crystal & space group & case & method & DOS within ~0.4 eV of E$_{F}$ [states/eV per atom] \\
\hline
Ag$_{4}$Au$_{3}$Mg$_{2}$ & C2/m & neutral native Mg interstitial, 36-atom host supercell & PBEsol & 0.265 \\
Pt$_{3}$Mo$_{8}$W & P2/m & neutral Pt vacancy (next to 12 Mo), 24-atom host supercell & PBEsol & 0.899 \\
WC-type niobium nitride & - & Mo-for-Nb substitution, dopant: Mo, 12.5% & PBEsol & 0.167 \\
Al$_{2}$Ag$_{2}$La & Fmmm & - & TM & 0.598 \\
MoTaN & P4/nmm & - & MS-PBEl & 0.267 \\
WScRa$_{2}$O$_{6}$ & Fm$\bar{3}$m & Nb-for-W substitution, 1 in every 4 substituted & r2SCAN+SOC & 0.265 \\
Al$_{2}$Pt$_{3}$Ca & P6/mmm & neutral Al vacancy, 36-atom host supercell & r2SCAN+SOC & 0.327 \\
Ga2S2Te & - & As substituting for Te in a sheet, 1 in 12 & r2SCAN & 0.195 \\